Calculated properties

According to r2SCAN, an O vacancy near the interface of SiO2 on the polar faces of 4H-SiC (3.1 Å into the amorphous SiO2 from interface 1, the Si face, (0001), of 4H-SiC against SiO2) (remark: one site in one model; one charge is only metastable; the same calculation in HSE06 missed its lab check) has a transition level above valence band of 4H-SiC (+1/0) of -0.31 eV.